DFT results

Formula  Space group  Theory  Remark  Highest-frequency Γ mode without LO–TO splitting [cm⁻¹]
Pb₂SSe  R3̄m  LDA  without LO-TO splitting  197
BaAl2HfO6  P4/mmm  PBEsol  without LO-TO splitting  881